Computed values

missing O atom with Cl added, near the boundary of amorphous HfO2 on amorphous SiO2, z = 0.3 Å into amorphous HfO2, with z = 0 at interface 1 / HSE (remark: one site in one model; this method missed its lab check) / isotropic Hf-177 hyperfine coupling of the atom with the most spin (charge state 0): -37.8 MHz